W (#223), F interstitial migration, under 1 bar each of HF and H2, as if the solution stayed dilute and no compound formed by RPBE + harmonic transition-state theory on rescaled r²SCAN geometries and vibrations (remark: not checked against measurements) → log10 permeability in atoms/(m·s) at 100 °C -59.5, log10 permeability in atoms/(m·s) at 400 °C -25.3, log10 permeability in atoms/(m·s) at 800 °C -9.4
CoSi (#198), F interstitial migration, under 1 bar of F2, as if the solution stayed dilute and no compound formed by r²SCAN + harmonic transition-state theory (remark: not checked against measurements) → log10 permeability in atoms/(m·s) at 100 °C -29.2, log10 permeability in atoms/(m·s) at 400 °C -8.0, log10 permeability in atoms/(m·s) at 800 °C 1.9
V (#229), H interstitial migration, no tunneling, under 1 bar of H2, as if the solution stayed dilute and no compound formed by PBEsol + harmonic transition-state theory on rescaled r²SCAN geometries and vibrations (remark: the same calculation in r2SCAN missed its lab check on activation energies; run without spin, though r2SCAN would give the crystal moments; rough, as the barrier is comparable to kT; beyond the dilute limit, so only a formal value) → log10 permeability in atoms/(m·s) at 100 °C 24.3, log10 permeability in atoms/(m·s) at 400 °C 22.0, log10 permeability in atoms/(m·s) at 800 °C 21.0
Mo (Im-3m), N migration by the interstitial mechanism, under 1 bar of N2, as if the solution stayed dilute and no compound formed by PBEsol + harmonic transition-state theory on rescaled r²SCAN geometries and vibrations (remark: the same calculation in r2SCAN missed its lab check on diffusivities) → log10 permeability in atoms/(m·s) at 100 °C 2.3, log10 permeability in atoms/(m·s) at 400 °C 9.3, log10 permeability in atoms/(m·s) at 800 °C 12.6